C6H6OS4 (space group Cc)
functional: r2SCAN+rVV10
calculated minimum direct energy gap: 3.02 eV

Tl₃PuSb₂Te₆ (space group C2/m)
functional: r2SCAN+rVV10
calculated minimum direct energy gap: 0.62 eV
bandgap calculated with spin–orbit coupling (SOC): 0.45 eV